- IrO2 [P42/mnm], Cl trapped at a vacancy of O, Cl next to 3 Ir and 5 O: r2SCAN d_min(Cl-Ir) 2.15 angstrom, d_min(Cl-O) 2.56 angstrom, off-centre distance of chlorine from the closest ideal oxygen site (vacated) 0.31 angstrom